formula & symmetry & functional & remark & formation energy [eV/atom] & measured \\
\hline
NaCaAsO4 & I-4 & DFT-LDA & - & -2.28 & - \\
BaPt$_{2}$Cu$_{2}$ & I4/mmm, #139 & HSE & - & -0.35 & - \\
CdZnIn$_{4}$O$_{8}$ & F$\bar{4}$3m, #216 & GGA-PBEsol & - & -1.52 & - \\
LuSb2O4Cl & P4/mmm & SCAN+rVV10 & - & -2.27 & - \\
MgPb$_{2}$SnTe$_{4}$ & P2/m, #10 & r²SCAN & - & -0.55 & - \\
LaCaCu$_{2}$Ga$_{2}$ & P$\bar{3}$m1, #164 & r2SCAN+D3(BJ)+SOC & - & -0.40 & - \\
KClF & I4/mmm, #139 & PET-MAD-S 1.6 (machine-learned potential) & - & -2.04 & - \\
Ti$_{5}$WSb$_{2}$ & P$\bar{4}$m2, #115 & mBEEF & - & -0.36 & - \\
Cs2HgSnS4 & C2 & r²SCAN & - & -0.92 & - \\
Al2AsSb & Pmm2 & PET-MAD-S 1.6 (machine-learned potential) & - & -0.41 & - \\
KYSe$_{2}$ & P$\bar{3}$m1, #164 & PET-OMAD-S+D3(BJ) (machine-learned potential) & - & -1.77 & - \\
Sc$_{3}$Co$_{2}$PdAg$_{3}$Zn$_{3}$ & Imm2, #44 & GGA-PBEsol & - & -0.26 & - \\
NbW2Mo & F-43m & PET-OMAD-S (machine-learned potential) & - & -0.07 & - \\
Ge$_{3}$S$_{4}$Se$_{2}$ & P3m1, #156 & rev-vdW-DF2 & doubtful: it includes the strain energy of another functional's geometry & -0.23 & - \\
Rb$_{2}$InBiBr$_{6}$ & R3, #146 & r2SCAN+SOC & doubtful: it includes the strain energy of another functional's geometry & -1.38 & - \\
Ti$_{2}$TeSe$_{5}$ & Pm, #6 & r²SCAN & doubtful: it includes the strain energy of another functional's geometry & -0.88 & - \\
YScGe$_{2}$ & Amm2, #38 & DFT-LDA & - & -0.94 & - \\
Ir3Ge & I4/mcm & r²SCAN & - & -0.11 & - \\
CsIBr$_{2}$ & R$\bar{3}$m, #166 & PET-OMAD-S+D3(BJ) (machine-learned potential) & - & -1.35 & - \\
Li$_{2}$HgI$_{4}$ & P$\bar{4}$2m, #111 & PET-OMAD-S (machine-learned potential) & - & -0.95 & - \\
Pd$_{5}$Pt & P4/mmm, #123 & HSE & - & -0.01 & - \\
In$_{3}$Ga$_{2}$P$_{2}$Bi$_{3}$ & C2, #5 & r²SCAN & - & -0.16 & - \\
CaPtGaAl$_{2}$ & I4mm, #107 & HSE & - & -0.81 & - \\
Sr$_{2}$YBiO$_{6}$ & C2/m, #12 & r²SCAN & - & -2.66 & - \\
Ba4ClF7 & Pm & r2SCAN+D3(BJ) & doubtful: it includes the strain energy of another functional's geometry & -3.98 & - \\
YTa$_{2}$Si$_{2}$C & P4/mmm, #123 & SCAN+rVV10 & - & -0.57 & - \\
GaAu$_{2}$Cu$_{9}$ & P$\bar{3}$m1, #164 & HSE & - & -0.08 & - \\
CdHg2STe2 & P3m1 & GGA-PBEsol & - & -0.25 & - \\
Ti$_{5}$Rh & P4/mmm, #123 & HSE & doubtful: it includes the strain energy of another functional's geometry & -0.31 & - \\
Na$_{4}$LiInO$_{4}$ & C2, #5 & r2SCAN+D3(BJ)-ATM & doubtful: it includes the strain energy of another functional's geometry & -1.56 & - \\
AgCoIn2Bi2 & F222 & PET-OMat-S (machine-learned potential) & - & 0.15 & - \\
B2 TiAl & Pm-3m & RPA@r2SCAN & - & -0.26 & TiAl (δ): formation enthalpy = -73.9 kJ/mol \\